intermetallic Fe2Co3Ni (space group P4mm, no. 99)
functional: DFT-PBEsol
net magnetization: 1.69 Bohr magnetons per atom